MACE-MPA-0 (machine-learned potential) gives tetragonal Ti3NbO8 [P-4m2] a lowest optical phonon at the zone centre (negative if imaginary) of -84.78 cm⁻¹.

DFT-r2SCAN predicts that monoclinic Hf6CN5 [C2/m] (+1.6% strain along [100], no Poisson relaxation) has a mean distance to the nearest neighbour of 2.254 Å, a shortest distance from Hf to its first shell of neighbours of 2.247 Å and a longest distance from Hf to its first shell of neighbours of 2.350 Å.

PET-OMat-S (machine-learned potential) gives orthorhombic NiCu3 [Cmmm] a volume of 11.5 Å³/atom.

PET-OMAD-S (machine-learned potential) predicts that monoclinic ordered AlP0.5As0.5 [Cm] (remark: without LO-TO splitting) has a highest zone-center phonon frequency of 422 cm-1.